Task: estimate the optB88-vdW on rev-vdW-DF2 geometries result for an ordered monolayer of the alkyne C12H5F17 (R-C≡CH → RCC* + ½ H2, R = 1H,1H,2H,2H-perfluorodecyl) on clean Co(0001) (coverage 3.17 molecules nm⁻², 1 per surface cell) (remark: not checked against measurements; noisy by about 0.05 eV).
Answer: work function of the uncoated surface 5.24 eV

Task: estimate the r2SCAN on r2SCAN+rVV10 geometries result for reacted HCl (split into Cl (on Y) and H (on O)) on (111)-oriented bixbyite Y2O3 with a bare surface (coverage 0.52 × 10¹⁴ cm⁻²) (remark: other products may be lower).
Answer: shift of the vacuum level by the adsorbate (relative to the adsorbate-free surface) 0.05 eV

Task: estimate the DD-PBE0 on HSE06 geometries result for Sc on Hf's site next to W on Hf's site in monoclinic HfO2 (P21/c) (charge -1, spin 1, about C1 symmetry, nucleus: O with 2 Hf at 2.04 to 2.10 Å and 1 W at 2.06 Å, 2.06 Å from the atom with the most spin).
Answer: isotropic ¹⁷O hyperfine coupling a 2.22 MHz, axial ¹⁷O hyperfine coupling b (A∥ = a + 2b) -2.98 MHz, quadrupole coupling eQVzz/h of ¹⁷O -2.86 MHz and net spin on the atom (in its Voronoi cell) 0.085 electrons

Q: What does r2SCAN+rVV10 give for a single Ag adatom on Mg(0001)?
A: The distance to the nearest Mg atom (at its lowest site) is 2.67 Å, the height above the clean surface's outermost atom (at its lowest site) is 1.76 Å, the magnitude of its Hirshfeld spin moment (at its lowest site) is 0.00 μB and the energy in the hcp hollow less that in the fcc hollow is -0.004 eV.

Task: estimate the ωB97X-D3(BJ) result for the entrance complex for the Co(PF3)4 + HCl abstraction channel of the gas-phase Cl + CoH(PF3)4 reaction (doublet state).
Answer: Co-H distance (bond that the reaction breaks) 1.48 Å, Co-H Mayer bond order (bond that the reaction breaks) 0.68, Cl-H distance (bond that the reaction forms) 3.08 Å and Cl-H Mayer bond order (bond that the reaction forms) 0.00

Task: estimate the DFT-r2SCAN result for an C atom replacing Si at the coincident-lattice interface between tetragonal MoSi2(110) and the O-terminated (0001) face of α-quartz SiO2 (one impurity atom per 1.59 nm², near-coincidence match of 9:7 surface cells, in-plane rotation 19°, misfit accommodated by straining SiO2 4.4% and 4%) (remark: not checked against measurements; an idealized interface, with no sites tried inside the SiO2; the partner has distorted; the conductor would break within itself first; the fracture surfaces are metastable; the bare oxygen-rich face may have a lower form).
Answer: free-surface segregation energy from a substitutional site in bulk MoSi2 (negative if bound) (solute on the MoSi2 fracture surface) -3.78 eV

Q: What does HSE06-D3(BJ)//r2SCAN+rVV10 with a CCSD(T) cluster correction give for the reaction N-Zr(C5H5)(NH2)2* + NH3 → N-Zr(NH2)3* + CpH (co-reactant's ligand exchange; following N-H* + ZrCp(NMe2)3 → N-Zr(C5H5)(NMe2)2* + HNMe2 and then N-Zr(C5H5)(NMe2)2* + NH3 → N-Zr(C5H5)(NH2)(NMe2)* + HNMe2 and then N-Zr(C5H5)(NH2)(NMe2)* + NH3 → N-Zr(C5H5)(NH2)2* + HNMe2; the grafted Zr is bonded to one NH of the surface) on (0001) face of β-Si3N4 bearing 6.0 NH2 and 6.0 NH per 100 Å² (A_cell = 1.50 nm²) (remark: r2SCAN+rVV10 missed its lab check on barriers; a higher saddle may lie on the way)?
A: The activation barrier (from the adsorbed state) is 2.30 eV, the transition-state energy (relative to the separated reactants) is 1.54 eV and the reverse barrier (from the adsorbed products) is 0.65 eV.

Task: estimate the PBEsol ΔSCF on HSE06 geometries result for an O atom (bonded to 2 Si at 1.61 to 1.63 Å with an angle of 142°; 3.0 Å from the defect's centre; 1.3 Å into the amorphous SiO2 from the interface) at a Si dangling bond (backed by three O) (charge 0; spin moment 1 μB; 1.2 Å into the amorphous SiO2 from the interface) in a stack of SiO2/Si(111) (model 2) (remark: atoms' shifts narrowly missed their lab check; one small model of the interface).
Answer: initial-state part of the O 1s shift (relative to the mean line inside the amorphous SiO2 without the defect) -0.06 eV and final-state (screening) part of the O 1s shift (relative to the mean line inside the amorphous SiO2 without the defect) -0.68 eV

Q: What does RPBE//r2SCAN+rVV10 give for the reaction O-H* + O-WCl5* → (O)2WCl4* + HCl (later ligand exchange; following O-H* + WCl6 → O-WCl5* + HCl; the grafted W is bonded to one O of the surface) on OH-terminated amorphous SiO2 (4.1 OH/nm²) (in-plane supercell area 1.45 nm²) (remark: not checked against measurements; may be largely strain; one patch of a glass that a learned potential made)?
A: The reaction energy (to the separated products) is 0.46 eV, the reaction energy (to the adsorbed products, before desorption) is 0.51 eV and the desorption energy of the gaseous product is -0.05 eV.

Task: estimate the optB88-vdW//rev-vdW-DF2 result for the reaction C2H2* → 2 CH* on Si-terminated ZrSi2(021) (axes c < a < b) (remark: the same calculation in rev-vdW-DF2 missed its lab check).
Answer: activation barrier from the adsorbed reactant 1.17 eV and energy of the transition state relative to the gas-phase reactant -1.29 eV

Task: estimate the PBE0-D3(BJ)/SMD//B3LYP-D4 result for H3O⁺-promoted acid hydrolysis of the Si-F bond of the halogen-etched Si model cluster Si(SiH3)3-F in water (4 extra explicit H2O, [etchant] = 1 M, associative pathway) (remark: this method missed its lab check; no saddle was found, so a constrained structure stands in for it; probably too high, as the hydronium must stay beside the bond).
Answer: Gibbs energy of the first transition state relative to the separated reactants (Si-O forms, 25 °C) 76.9 kJ/mol

Task: estimate the DFT (LDA) result for zb-ZnS:Cd with Cd on 16.7% of cation sites (fully relaxed, single Zn40Cd8S48 SQS) (remark: not checked against measurements).
Answer: lattice constant a 5.371 Å